DFT results

r2SCAN gives CsLi2AcF6 (Fm-3m) a cell volume per atom of 12.8 Å3/atom.
PBEsol gives ScBeC (P-6m2) a cell volume per atom of 10.0 Å3/atom.
r2SCAN gives hexagonal Rh₆In₂Sn₃B₂ (P6̄2m) a cell volume per atom of 16.2 Å3/atom.
r2SCAN+rVV10 gives tetragonal PaNSe (P4/nmm) a cell volume per atom of 17.5 Å3/atom.